Within r²SCAN+rVV10, clean amorphous HfO2 with adsorbed H2S (undissociated, 0.84 molecules/nm²) (remark: one small patch, and a learned potential made the glass; at best metastable, as a reacted form is lower in r2SCAN+rVV10) is found to have a net Bader charge on the adsorbate of 0.03 e and a vacuum level shift on adsorption of -0.13 eV. RuCl2(CO)(ads) on O-precovered Ru(0001) with an O areal density of 9.8 × 10^14 cm⁻² (supercell area of 1.02 nm²) was studied in rev-vdW-DF2 (remark: the layer rearranges into a higher form than its reference, and a lower one may exist), where its net Bader charge on the adsorbate equals -0.15 e, its work function change on adsorption equals -0.42 eV and its highest harmonic wavenumber of the adsorbate equals 1988 cm-1. CH2CHCHC adsorbed on Si-terminated ZrSi2(021) (axes c < a < b) was studied in rev-vdW-DF2, where its net Bader charge on the adsorbate equals -2.33 e, its work function change on adsorption (one adsorbate per 0.92 nm²) equals -0.56 eV and its highest harmonic wavenumber of the adsorbate equals 3077 cm-1. CH3 adsorbed on bare Mo(110) (coverage 0.89 per nm², intact) was studied in r²SCAN+rVV10, where its net Bader charge on the adsorbate equals -0.55 e, its work function change on adsorption equals -0.28 eV and its magnitude of the adsorbate's Hirshfeld spin moment equals 0.00 μB. Within rev-vdW-DF2, Ir(acac)(CO)2 adsorbed on Ir(111) precovered with 3.7 NH per nm² (1.61 nm² cell, acac: acetylacetonate) (remark: the layer rearranges into a higher form than its reference, and a lower one may exist; the search may have missed a lower arrangement of the layer) is found to have a net Bader charge on the adsorbate of -0.35 e, a work function change on adsorption of -0.05 eV and a highest harmonic wavenumber of the adsorbate of 3100 cm-1. Within rev-vdW-DF2, NH2 adsorbed on Si-terminated NbSi2(10-12) is found to have a net Bader charge on the adsorbate of -0.70 e, a work function change on adsorption (one adsorbate per 1.53 nm²) of -0.42 eV and a highest harmonic wavenumber of the adsorbate of 3460 cm-1. EtI adsorbed on dried amorphous SiO2, with strained, exposed Si and 1.4 free OH per nm² (undissociated, 0.69 molecules/nm²) was studied in r²SCAN+rVV10 (remark: one small patch, and a learned potential made the glass; the surface is metastable, as it has a lower form), where its net Bader charge on the adsorbate equals 0.05 e and its vacuum level shift on adsorption equals 0.03 eV. cyclo[CH(Si)CHCHCHCH](ads) on Si-terminated MoSi2(10-11) (hexagonal phase) was studied in rev-vdW-DF2, where its net Bader charge on the adsorbate equals -1.02 e, its work function change on adsorption (one adsorbate per 1.07 nm²) equals -0.64 eV and its highest harmonic wavenumber of the adsorbate equals 3111 cm-1. Within r²SCAN+rVV10, SiBr4 adsorbed on amorphous Al2O3 with 7.2 OH per nm² (coverage 0.90 per nm², intact) (remark: one small patch, and a learned potential made the glass; the surface is metastable, as it has a lower form; at best metastable, as a reacted form is lower in r2SCAN+rVV10) is found to have a net Bader charge on the adsorbate of 0.06 e and a vacuum level shift on adsorption of 1.01 eV. Si2H6 adsorbed on Si-terminated CoSi2(111) with 16.1 × 10¹⁴ atoms/cm² of predeposited Si (supercell area of 1.12 nm²) was studied in rev-vdW-DF2, where its net Bader charge on the adsorbate equals -0.05 e, its work function change on adsorption equals -0.05 eV and its highest harmonic wavenumber of the adsorbate equals 2140 cm-1. OC(O)CC(O)CFO* on Cu(111) was studied in rev-vdW-DF2 (remark: some starts fell apart, so it may be short-lived), where its net Bader charge on the adsorbate equals -1.38 e, its work function change on adsorption (one adsorbate per 0.9 nm²) equals 1.67 eV and its highest harmonic wavenumber of the adsorbate equals 1820 cm-1. BF3 on hydroxylated wurtzite ZnO (10-10) with 3.0 on-top OH, 3.0 bridging OH and 3.0 co-adsorbed H2O molecules per nm² (undissociated, 0.75 molecules/nm²) was studied in r²SCAN+rVV10, where its net Bader charge on the adsorbate equals -0.06 e and its vacuum level shift on adsorption equals 0.82 eV. Within r²SCAN+rVV10, SiH4 adsorbed on bare rutile SnO2(110) (coverage 0.78 per nm², intact) (remark: at best metastable, as a reacted form is lower in r2SCAN+rVV10) is found to have a net Bader charge on the adsorbate of 0.10 e and a vacuum level shift on adsorption of -0.51 eV. Within r²SCAN+rVV10, SiF4 on the 2×1 reconstructed Si(100) surface terminated by one Cl per dimer atom (undissociated, 0.85 molecules/nm²) is found to have a net Bader charge on the adsorbate of -0.02 e and a vacuum level shift on adsorption of 0.05 eV. Within rev-vdW-DF2, CHCHCHCHC* on W(110) is found to have a net Bader charge on the adsorbate of -1.84 e, a work function change on adsorption (one adsorbate per 1.14 nm²) of -0.49 eV and a highest harmonic wavenumber of the adsorbate of 3056 cm-1. TiF4 adsorbed on bare Ge(100), with buckled dimers (p(2×2)) (coverage 0.78 per nm², intact) was studied in r²SCAN+rVV10, where its net Bader charge on the adsorbate equals -0.41 e and its vacuum level shift on adsorption equals 0.19 eV. Ir(Me-amd)(CO) adsorbed on Si-terminated IrSi(011) (axes b < a < c) (Me-amd: N,N'-dimethylacetamidinate) was studied in rev-vdW-DF2, where its net Bader charge on the adsorbate equals -0.80 e, its work function change on adsorption (one adsorbate per 1.57 nm²) equals -0.76 eV and its highest harmonic wavenumber of the adsorbate equals 3083 cm-1. CH2CHCHC adsorbed on θ-CuAl2(001) with Al termination was studied in rev-vdW-DF2, where its net Bader charge on the adsorbate equals -2.64 e, its work function change on adsorption (one adsorbate per 1.46 nm²) equals -0.01 eV and its highest harmonic wavenumber of the adsorbate equals 3048 cm-1. CH3O/γ-TiAl(110) (Al-terminated) was studied in rev-vdW-DF2, where its net Bader charge on the adsorbate equals -0.97 e, its work function change on adsorption (one adsorbate per 1.37 nm²) equals -0.35 eV and its highest harmonic wavenumber of the adsorbate equals 3016 cm-1. CH3C(O)CHCCH* on Al/Ir-terminated IrAl(110) was studied in rev-vdW-DF2, where its net Bader charge on the adsorbate equals -1.64 e, its work function change on adsorption (one adsorbate per 1.02 nm²) equals -0.94 eV and its highest harmonic wavenumber of the adsorbate equals 3066 cm-1. Mo((CH3)3CNH2)N adsorbed on Mo/N-terminated β-Mo2N(001) was studied in rev-vdW-DF2, where its net Bader charge on the adsorbate equals -0.27 e, its work function change on adsorption (one adsorbate per 1.08 nm²) equals -1.16 eV and its highest harmonic wavenumber of the adsorbate equals 3350 cm-1. Within r²SCAN+rVV10, acetylacetone (enol) adsorbed on hydroxylated monoclinic ZrO2(-111), with 4.5 bridging OH per nm² (undissociated, 0.75 molecules/nm²) (remark: at best metastable, as a reacted form is lower in r2SCAN+rVV10; a bond of the surface opens) is found to have a net Bader charge on the adsorbate of -0.18 e and a vacuum level shift on adsorption of -0.32 eV. Within r²SCAN+rVV10, iPrOH adsorbed on fluorinated rutile TiO2(110), with 5.2 terminal F and 5.2 bridging F per nm² (undissociated, 0.87 molecules/nm²) (remark: the surface is metastable, as it has a lower form) is found to have a net Bader charge on the adsorbate of 0.18 e and a vacuum level shift on adsorption of -1.07 eV. atomic C adsorbed on Al/Sc-terminated Al3Sc(111) precovered with 13.8 Al per nm² (1.16 nm² cell) was studied in rev-vdW-DF2, where its net Bader charge on the adsorbate equals -2.57 e, its work function change on adsorption equals 0.00 eV and its highest harmonic wavenumber of the adsorbate equals 661 cm-1.